{"compound": "GaN", "system": "As_N–B_Ga center, charge +1, spin 1/2, about Cs symmetry, nucleus: Ga with 3 N at 1.92 to 1.93 Å and 1 As at 2.31 Å, 2.31 Å from the atom with the most spin", "method": "DD-PBE0 on HSE06 geometries", "remark": "the isotropic part lacks core polarization", "gallium-69 contact hyperfine constant [MHz]": -38.1, "Ga-69 dipolar hyperfine constant A_dip (A∥ = A_iso + 2A_dip) [MHz]": 4.70}